Calculated properties

| crystal | symmetry | theory | mean clamped-ion dielectric constant | directionally averaged long-wavelength refractive index | linear birefringence (e-ray index minus o-ray index) |
|---|---|---|---|---|---|
| rhombohedral Sr$_2$LiO$_2$Br | R$\bar{3}$m | SG4 | 3.341 | 1.828 | -0.108 |